Calculated properties

ScIrGa2 (P21/m), (001) surface, 9.6 Å film | r²SCAN+SOC | surface energy 1.25 J/m²
Ba<sub>4</sub>In<sub>6</sub>Sr (P-6m2) | r2SCAN | density of states within about 0.4 eV of the Fermi level 0.650 states/eV per atom